Computed values

## NbAs (space group I4_1md, No. 109)
GGA-PBE results
remark: doubtful: it includes the strain energy of another functional's geometry
formation energy per atom: -0.67 eV per atom

## CuSe (space group P6_3mc, No. 186)
revPBE results
remark: doubtful: it includes the strain energy of another functional's geometry
formation energy per atom: -0.06 eV per atom
measured: CuSe (P63/mmc): formation enthalpy -39.5 kJ/mol, or -0.205 eV/atom (298 K)

## BC2N (space group Pmm2, No. 25)
GGA-PBEsol results
formation energy per atom: -0.26 eV per atom

## ordered ZnS0.5Se0.25Te0.25 (space group P3m1, No. 156), P3m1 order with 10% unlike pairs
DFT-LDA results
remark: doubtful: it includes the strain energy of another functional's geometry
formation energy per atom: -0.62 eV per atom

## RuCo3Si8 (space group Cmmm)
MACE-MPA-0 (machine-learned potential) results
formation energy per atom: -0.42 eV per atom

## Y3TiO6 (space group Cm, No. 8)
MACE-MPA-0 (machine-learned potential) results
formation energy per atom: -3.47 eV per atom

## CaLaRu2O6 (space group Fm-3m, No. 225)
GGA-PBE results
formation energy per atom: -1.85 eV per atom

## ordered Hf0.5Zr0.5N (space group P-6m2, No. 187)
GGA-PBEsol results
remark: doubtful: it includes the strain energy of another functional's geometry
formation energy per atom: -1.92 eV per atom

## VWN2 (space group P-6m2, No. 187)
GGA-PBE results
formation energy per atom: -0.71 eV per atom

## Cs3MnF5 (space group P4/mbm, No. 127)
PBE+U results
formation energy per atom: -2.85 eV per atom

## NbZr2Mo3N6 (space group P3m1, No. 156)
revPBE results
remark: doubtful: it includes the strain energy of another functional's geometry
formation energy per atom: -0.82 eV per atom

## Ag2YTe2F (space group Cmmm, No. 65)
MS2 results
remark: doubtful: it includes the strain energy of another functional's geometry
formation energy per atom: -1.14 eV per atom

## Cd3PSb (space group Cmme)
GGA-PBE results
formation energy per atom: 0.10 eV per atom

## NbW2 (space group P-3m1, No. 164)
r2SCAN meta-GGA results
formation energy per atom: 0.40 eV per atom

## Ta3SbN4O4 (space group Cm, No. 8)
GGA-PBE results
remark: doubtful: it includes the strain energy of another functional's geometry
formation energy per atom: -1.47 eV per atom

## In2AuSb3 (space group P-3m1, No. 164)
PET-OMat-S (machine-learned potential) results
formation energy per atom: -0.02 eV per atom

## Pt7Rh3 (space group P3m1, No. 156)
GGA-PBE results
remark: doubtful: it includes the strain energy of another functional's geometry
formation energy per atom: 0.08 eV per atom

## CuRu2P2I2 (space group F-43m, No. 216)
MACE-MPA-0 (machine-learned potential) results
formation energy per atom: -0.17 eV per atom

## ordered Hf0.25Zr0.75O2 (space group R-3m, No. 166)
GGA-PBEsol results
formation energy per atom: -3.55 eV per atom

## Hf2SiGe3N8 (space group Cm)
PET-OMAD-S (machine-learned potential) results
formation energy per atom: -0.68 eV per atom

## ordered Ge0.8125Si0.1875 (space group P3m1, No. 156)
MACE-MPA-0 (machine-learned potential) results
formation energy per atom: 0.01 eV per atom

## Ge3S2Se4 (space group P-3m1, No. 164)
DFT-LDA results
remark: doubtful: it includes the strain energy of another functional's geometry
formation energy per atom: -0.21 eV per atom

## Ag3Bi2SbS6 (space group P-3m1, No. 164)
DFT-LDA results
formation energy per atom: -0.29 eV per atom

## CaTaO3 (space group Pm-3m)
GGA-PBE results
remark: doubtful: it includes the strain energy of another functional's geometry
formation energy per atom: -2.85 eV per atom